[PET-MAD-S 1.6 (machine-learned potential)] InScAl2N4 in I-4: E_f = -1.27 eV per atom
[PBEsol] SnAuY in #186 (remark: doubtful): room-temperature resistivity = 43.6 uOhm cm
[PBEsol] NaK7S4 in #215: optical birefringence (extraordinary minus ordinary) = 0.000
[PBEsol] Ni2Ga3 in #164: E_f = -0.46 eV per atom